Simulation summary

Formula	Case	Functional	Remark	Result
AlCl₃ adsorbed on silicon (100)-(2×1) terminated with one H per dimer atom	coverage 0.85 per nm², intact	RPBE-D3//r2SCAN+rVV10	not checked against measurements	ΔE_ads relative to ½ Al₂Cl₆(g) -0.09 eV
AlMe3 adsorbed on hydroxylated monoclinic HfO2(-111), with 2.3 terminal OH and 2.3 bridging OH per nm²	coverage 0.76 per nm², intact	RPBE-D3//r2SCAN+rVV10	not checked against measurements	binding energy relative to ½ Al2Me6(g) (negative = more stable than the free dimer) -1.07 eV
single HCl molecule on suspended single-layer h-BN containing a one-ring, six-atom vacancy with 6 singly H-terminated edge atoms	-	rev-vdW-DF2 on r2SCAN+rVV10 geometries	r2SCAN+rVV10 missed its lab check on the few such cases measured	physisorption energy E_phys (negative if exothermic) -0.251 eV
AlCl₃ on the unhydrogenated diamond(100) (2×1) surface with symmetric C–C dimers	coverage 0.99 per nm², intact	r2SCAN+rVV10	this method missed its lab check; a lower magnetic state wasn't used; partly dissociated, with a bond stretched by over 18%	ΔE_ads relative to ½ Al₂Cl₆(g) -1.57 eV
AlCl₃/Cu(110), clean surface	coverage 0.93 per nm², intact	rev-vdW-DF2	the same calculation in r2SCAN+rVV10 missed its lab check	ΔE_ads relative to ½ Al₂Cl₆(g) -1.39 eV
clean GaN(0001)-2×2 with Ga adatoms	reaction InCH3(g) → InCH3* (adsorption of a growth species), 1.05 nm² cell	r2SCAN+rVV10	not checked against measurements	energy change on adsorption ΔE -2.59 eV
clean Ge(001)-(2×1) surface	reaction P2(g) → P2* (adsorption of a growth species), 2.56 nm² cell	RPBE//r2SCAN+rVV10	not checked against measurements	energy change on adsorption ΔE -1.42 eV
O₂ (one molecule) on hexagonal bilayer SiO₂ (free-standing, no defects)	-	HSE06-D3(BJ) on r2SCAN+rVV10 geometries	r2SCAN+rVV10 missed its lab check on the few such cases measured	physisorption energy E_phys (negative if exothermic) -0.093 eV; energy of the local minimum inside the opening referenced to the gas-phase species 0.045 eV
clean Si(001)-2×1, with its top layer of As	reaction As4(g) → As4* (adsorption of a growth species), 2.36 nm² cell	r2SCAN+rVV10	not checked against measurements	energy change on adsorption ΔE -0.54 eV
atomic S on the Si-terminated C54-TiSi2(111) surface	axes a < b < c, 1.5 S atoms/nm², most stable site	RPBE on rescaled rev-vdW-DF2 geometries	the same calculation in rev-vdW-DF2 missed its lab check on pure metals; the clean surface is partly reconstructed	sulfur chemisorption energy (gas reference: H₂S minus H₂, exothermic negative) -0.96 eV